MnSrKO₄ (space group #19) | r2SCAN+U | volumetric mass density 3.86 g/cm³ | formation energy with respect to competing phases -15 meV atom⁻¹
LuGa15As12P4 (space group R3m) | r2SCANh | heat of formation -0.51 eV per atom
InHf₃N (space group #63) | the RPA on formation and cohesion (on r2SCAN's orbitals) | RPA cohesive energy 6.10 eV per atom
LiMg6ScO8 (space group Fm-3m) | r2SCAN meta-GGA | bulk modulus B0 154 GPa
MgBi₂Ba₃O₉ (space group #164) | r2SCAN+rVV10 | V/N 14.6 Å³/atom
U₂Ca₃Na₆O₁₂ (space group #5) | r2SCAN+rVV10 | volumetric mass density 4.79 g/cm³ | formation energy with respect to competing phases 41 meV atom⁻¹ | E_coh 5.39 eV per atom
SnSi26C27 (space group F-43m) | r2SCANh | theoretical E_gap 2.25 eV
Pt₃B₂ (space group #167) | r2SCAN meta-GGA | volumetric mass density 16.41 g/cm³ | formation energy with respect to competing phases 10 meV atom⁻¹ | E_coh 6.13 eV per atom | DOS at EF 0.13 per eV per atom
ordered Mg₀.₂Zn₀.₈O(530) slab (space group #36) | r2SCAN meta-GGA | surface formation energy 1.24 J m⁻²
Hf₄Cs₈Se₁₁ (space group #5), spin-restricted | r2SCAN+rVV10 | volumetric mass density 5.14 g/cm³ | E_coh 4.24 eV per atom
CdYCsSe₃ (space group #63) | r2SCAN+rVV10 | heat of formation -1.61 eV per atom
CaGeP₂O₈ (space group #15) | an estimate of Ce³⁺'s light (r2SCAN+U ΔSCF and a learned potential's force constants) | estimated ΔE_Stokes(Ce³⁺) 0.14 eV | estimated bandwidth of each component of the Ce³⁺ emission doublet at 300 K 152 meV
PtSi₂(101) slab (space group #58) | PET-MAD, on structures that it relaxed and DFT didn't (remark: on (101), next to Pt and Si) | co-adsorption energy of neighbouring H₂ fragments from a machine-learning interatomic potential at its own optimised geometries -0.05 eV
Tl2CN2 (space group P-1) | G₀W₀@r2SCAN | theoretical fundamental band gap from G₀W₀ 2.55 eV
Zr₄BN₃(100) slab (space group #221) | RPBE | H adsorption energy (RPBE) -0.266 eV
PtMnSb(100) slab (space group #216) | r2SCAN meta-GGA | surface formation energy 1.24 J m⁻²
CrGdTeO₆ (space group #163) | r2SCAN+U | bulk modulus B0 158 GPa
SnIn₂S₄ (space group #12) | a search for surface states (r2SCAN) | theoretical extent of unoccupied surface states into the band gap 0.00 eV | theoretical extension of filled surface states into the gap from the valence band edge 0.00 eV | theoretical total in-gap energy width of surface states 0.00 eV
Gd₃N₂Se (space group #164) | r2SCAN meta-GGA | bulk modulus B0 123 GPa
PtBiSb (space group P213), (201) surface | RPBE | electron work function 4.23 eV
TiZn₂ON₂(100) slab (space group #36) | r2SCAN+rVV10 | surface formation energy 1.44 J m⁻²
HgAg₂SiTe₃Se (space group #8), mercury vacancy | the study of a defect in DD-RSH-CAM (with r2SCAN+rVV10's lattice and size correction) | defect acceptor level above the VBM (DD-RSH-CAM) 0.05 eV | deepest defect level from the nearest band edge (DD-RSH-CAM) 0.34 eV
Mn2Ge (space group Pnma) | r2SCAN meta-GGA | heat of formation -0.17 eV per atom
Ca3GeO (space group Pnma) | G₀W₀@r2SCAN | theoretical minimum direct gap minus fundamental gap from G0W0, excluding exciton binding 0.00 eV
SnMg₂GeP₄ (space group #82), tin-site gallium | r2SCAN, against HSE06's band edges | position of the defect's donor level below E_CBM 2.10 eV | acceptor ionization energy ΔEA from the valence band edge 0.17 eV | depth of the deepest CTL from the closest band edge 0.17 eV
Al₁₇O₂₁N₃ (space group #1), aluminum-site chromium | the study of a defect (r2SCAN, against HSE06's band edges) | ΔEf of the defect at midgap under optimal growth conditions for its formation 0.72 eV
As₄Se₄(011) slab (space group #14) | r2SCAN+rVV10 | surface formation energy 0.19 J m⁻²
Ti₃Cd₂O₈ (space group #12) | the study of doping limits (r2SCAN, against HSE06's band edges) | upper limit of the Fermi level under n-type doping, measured down from the CBM 0.31 eV | p-type doping limit relative to the valence band maximum 1.67 eV
Ga2TeS2 (space group Cc) | r2SCAN+rVV10 | V/N 24.2 Å³/atom
InAu (space group #62) | r2SCAN meta-GGA | heat of formation -0.26 eV per atom; vs measured: InAu (phase not stated): formation enthalpy = -10.8 kcal/mol (298.15 K)
Rh₂PdSe₄ (space group #12) | r2SCAN meta-GGA | V/N 19.3 Å³/atom
Hg3In2Se5S (space group R3) | r2SCAN+rVV10 | shallow-donor binding energy in the hydrogenic effective-mass approximation 4.3 meV | donor Bohr radius 102.3 Å | total (electronic + ionic) dielectric constant ε0 for screening of a point charge 16.3